Computed values

formula; symmetry; case; theory; result
Sr2MgZn4Sn3; P-4m2; -; r2SCAN; "plasma energy 3.67 eV; RMS Fermi velocity 6.86 ×10⁵ m/s; bulk resistivity × electron mean free path 27.1 ×10⁻¹⁶ Ω m²; min. plasma freq. 1.68 eV; ωp,max 4.34 eV; electrical resistivity times electron mean free path (ρ·λ) for transport along the best axis 19.9 ×10⁻¹⁶ Ω m²"
Ba2CuSnS5; Cmc21; -; r2SCAN+rVV10; resistivity × MFP, worst axis 283 ×10⁻¹⁶ Ω m²
SrCu8P4; I4/m; -; r2SCAN; D(EF) 0.28 per eV per atom
Hf3RhAu2Al3; P-62m; -; r2SCAN; "real permittivity ε′ at 633 nm 1.0; imaginary part of the dielectric function at 633 nm 19"
Hg(CF3SO3)2·2H2O; P-1; -; r2SCAN+rVV10; "energy above hull (E_hull) 135 meV per atom; cohesive energy (E_coh) 3.94 eV/atom; D_calc 3.30 g/cm^3; SOC-corrected formation energy -1.344 eV/atom"
kyawthuite (bismuth antimonate); C2/c; -; r2SCAN + spin-orbit coupling; "SOC-induced valence-band spin splitting 0.00 meV; coefficient α of the SOC-induced valence-band spin splitting 0.00 eV Å; spin splitting of the conduction band 0.00 meV; k-linear conduction-band spin-splitting coefficient 0.00 eV Å"
Sc2Ir2Ga3; C2/m; -; r2SCAN; elastic constant C46 0.6 GPa
Sr2Al3; Fdd2; -; r2SCAN; "mean atoms-in-molecules (AIM) charge on Sr 1.26 e; mean atoms-in-molecules (AIM) charge on Al -0.84 e"
Ca2B5O9Br; Pnn2; -; r2SCAN; "occupation n_2p per B atom 1.1; band center ε_2p − E_VBM of occupied B states -5.13 eV; occupation n_2p per O atom 5.0; band center ε_2p − E_VBM of occupied O states -3.01 eV; occupation n_4p per Br atom 5.7; band center ε_4p − E_VBM of occupied Br states -1.25 eV"
TaNb14Au; P4/mmm; -; r2SCAN; "ε″ (interband, 3 eV) 17; ε″ (interband, 5 eV) 16"
K3LaU2Te6; C2/m; -; r2SCAN+rVV10; "hole band mass in a direction inclined at 12° to [100] 29 m_0; hole mass along the b-axis 33 m_0"
C8HCsN4O2; P-1; -; r2SCAN+rVV10; bulk modulus K 17 GPa
Sc4MgNi5; P4/mmm; -; r2SCAN; resistivity × MFP, worst axis 12.2 ×10⁻¹⁶ Ω m²
Na3Bi2UTe6; C2/m; -; r2SCAN+rVV10 shifted to the HSE06 gap; "static refractive index n(0) 3.04; optical dielectric constant 9.25; refractive index at 589 nm 3.36; Δn (long-wavelength limit) 0.295; birefringence at a wavelength of 589 nm 0.352; direct absorption onset at α = 1 μm⁻¹ 1.74 eV"
Sc6Mg5Ge; Cmmm; -; r2SCAN; "elastic constant C11 121 GPa; elastic constant C12 0.1 GPa; elastic constant C13 48.1 GPa; elastic constant C22 117 GPa; elastic constant C23 48.1 GPa; elastic constant C33 75.3 GPa"
AuIrF6; P-1; -; r2SCAN; "mean atoms-in-molecules (AIM) charge on Au 1.19 e; mean atoms-in-molecules (AIM) charge on Ir 2.25 e; mean atoms-in-molecules (AIM) charge on F -0.57 e"
K2Ag2TeSe4; C2/m; -; r2SCAN+rVV10; "plasma energy 0.75 eV; RMS Fermi velocity 2.34 ×10⁵ m/s; bulk resistivity × electron mean free path 241 ×10⁻¹⁶ Ω m²; min. plasma freq. 0.21 eV; ωp,max 1.14 eV; electrical resistivity times electron mean free path (ρ·λ) for transport along the best axis 109 ×10⁻¹⁶ Ω m²"
Ca2InGa2; C2/m; -; r2SCAN; formation energy -0.55 eV/atom
Ag3Bi7S12; C2/m; -; r2SCAN shifted to the HSE06 gap; "computed excess of the optical onset over the energy gap 0.46 eV; direct absorption onset at α = 10 μm⁻¹ 2.14 eV; direct contribution to the absorption coefficient at 589 nm 8.5 per μm; photovoltaic efficiency limit of a 0.5 μm film from direct optical transitions 23.9 %"
Sr2CuRhO6; I4/m; -; r2SCAN; D(EF) 0.21 per eV per atom
CuMgIn2Te4; I-42m; -; r2SCAN+rVV10; "Vzz at the Cu nucleus -0.04 ×10²¹ V/m²; Vzz at the Mg nucleus 0.70 ×10²¹ V/m²; asymmetry parameter η of the Mg EFG tensor 0.00; size of the Mg NMR quadrupolar coupling CQ 3.35 MHz; highest-frequency Mg NQR line 1.00 MHz; Vzz at the In nucleus -1.46 ×10²¹ V/m²"
ScMgZrIr; F-43m; -; r2SCAN; formation energy -0.53 eV/atom
platinum monoboride; I4/mmm; -; r2SCAN; "Vzz at the B nucleus -1.73 ×10²¹ V/m²; asymmetry parameter η of the B EFG tensor 0.00; size of the B NMR quadrupolar coupling CQ 1.70 MHz; highest-frequency B NQR line 0.850 MHz"
BaPd2BiAs; P21/m; -; r2SCAN; "wavelength of the reflectance dip 460 nm; minimum reflectance of the dip 28 %"
Sn3AsTeS; P21/m; Mössbauer hyperfine parameters of 119Sn; r2SCAN+rVV10; average isomer shift relative to CaSnO3 or SnO2 3.07 mm/s
Ti3GeO8; C222; -; r2SCAN; "Pugh's ductility index (B/G) 2.92; speed of sound (longitudinal) 8.28 km/s; transverse elastic wave velocity vt 4.01 km/s; mean sound velocity vm 4.51 km/s; θD 600 K; glass limit of κ_lat 1.8 W/(m K)"
Y3AuC2; P63/mmc; -; r2SCAN; "occupation n_4d per Y atom 1.9; occupation n_5d per Au atom 9.7; DOS-weighted average of E − EF over occupied Au 5d states -4.66 eV; occupation n_2p per C atom 3.4; DOS-weighted average of E − EF over occupied C 2p states -1.00 eV"
Hf2MnZn; P4/mmm; -; r2SCAN; "wavelength of the reflectance dip 500 nm; minimum reflectance of the dip 47 %"
Na3Sc2PaSe6; C2/m; -; r2SCAN; DOS at the Fermi level (SOC included) 0.51 per eV per atom
neptunium tetrabromide; C2/m; -; HSE06; computed minimum direct band gap 2.15 eV
Sr6AsS4; Cmcm; -; r2SCAN+rVV10; D(EF) 0.024 per eV per atom
InNbS2; P63/mmc; -; r2SCAN; "distance between the nearest niobium and sulfur atoms 2.49 Å; distance between the nearest indium and sulfur atoms 3.25 Å"